| compound | space group | case | theory | total magnetic moment per cell [μB] | maximum local spin moment [μB] |
|---|---|---|---|---|---|
| HgZn₅S₅Te | P3m1 | Ga substituting for Zn (Ga_{Zn}) (site 5 of 5), 1 out of 15 | PBE | 0.928 | 0.242 |
| GeSi5N8 | Pm | neutral Si vacancy (site 4 of 5), 28-atom cell | PW91 | 3.944 | 0.835 |